added Rh atom in a-CaMgSi$_2$O$_6$, charge 0, mean over cells' lowest sites; DFT (r2SCAN) (remark: this method missed its lab check; a learned potential made the glass); distance from Rh to its nearest neighbor 2.05 Å
added Rh atom in a-SrTiO$_3$, charge +1, mean over cells' lowest sites; DFT (r2SCAN) (remark: this method missed its lab check; a learned potential made the glass); distance from Rh to its nearest neighbor 2.03 Å
added Rh atom in a-GeSe, charge +1, mean over cells' lowest sites; DFT (r2SCAN) (remark: this method missed its lab check; a learned potential made the glass); distance from Rh to its nearest neighbor 2.38 Å